Simulation summary

Within DFT (PBEsol), the (100) surface of IrIn3 (Pnma) (3.7 Å film) is found to have a work function of 3.69 eV. The (010) surface of NiAuZn3 (P21/m) (3.7 Å film) was studied in DFT (r2SCAN), where its work function equals 3.84 eV. Within hybrid DFT (HSE06), a (110) film of TiTa2Ru4Al (about 9 Å thick) is found to have a work function of 4.65 eV. Within r²SCAN+SOC, the (110) surface plane of Mg3PtAu2 (P4/mmm) (4.5 Å thin film) is found to have a work function of 3.86 eV.